Calculated properties

AgCuS (space group P63/mmc) by DFT-r2SCAN => theoretical density 6.82 g/cm3, E_compound − E_competing phases 72 meV/atom, crystal binding energy relative to isolated atoms 3.36 eV atom⁻¹, D(EF) 0.03 per eV per atom [expt.: AgCuS (stromeyerite, Cmcm): density 6.26 g/cm³ (from X-ray cell)]
cubic beryllium aluminum boride Be5Al3B4 (space group P-43m) by DFT-PBE => ΔEf -0.03 eV atom⁻¹
tetragonal Sm-Mg-Rh compound SmMg4Rh5 (space group P4/mmm) by DFT-r2SCAN => ΔEf -0.51 eV atom⁻¹
rhombohedral barium nickel titanium oxide Ba2NiTiO6 (space group R-3m) by DFT-r2SCAN => ΔEf -2.63 eV atom⁻¹
tetragonal sodium copper chloride NaCuCl2 (space group I-42d) by DFT-PBE => atomic volume 24.6 Å^3/atom
triclinic niobium iodide Nb3I7 (space group P-1) by r2SCAN+D4 => theoretical density 5.62 g/cm3, E_compound − E_competing phases 47 meV/atom
hexagonal tantalum beryllium boride TaBe2B6 (space group P63/mmc) by DFT-r2SCAN => ΔEf -0.11 eV atom⁻¹
hexagonal ScRuSi by DFT-PBE => atomic volume 15.5 Å^3/atom